Formula & Space group & Case & Functional & Cell volume per atom [Å3/atom] \\
\hline
Ti3Co3Si2Ge & #174 & +1% biaxial strain parallel to (0001) & CHGNet 0.3.0 (machine-learned potential) & 13.4 \\